Computed values

Y2ZnO4 in C2/m, O vacancy, site 4i at 0.08 0 0.65, in the growth that favours it most | r2SCAN with HSE06 band edges (remark: further charges may be stable) | formation energy with Fermi level in mid gap: 0.30 eV